Simulation summary

1. Re5Co2 [R-3m]: r2SCAN atomic volume 13.9 Å3/atom
2. Ag3SbO4 [P4_122]: HSE06 net magnetic moment μ 0.00 μB/atom